Computed values

[r2SCAN+rVV10] K₃NaMgCl₆ [#167]: K 3p electron count per atom (filled states) = 6.0, occupied K 3p band center relative to the valence band maximum = -11.01 eV, Cl 3p electron count per atom (filled states) = 5.8, occupied Cl 3p band center relative to the valence band maximum = -0.93 eV
[r2SCAN+U] Ba₄UTi₃O₁₂ [#139]: Ti 3d electron count per atom (filled states) = 2.0, occupied Ti 3d band center relative to the valence band maximum = -4.60 eV, O 2p electron count per atom (filled states) = 4.9, occupied O 2p band center relative to the valence band maximum = -4.40 eV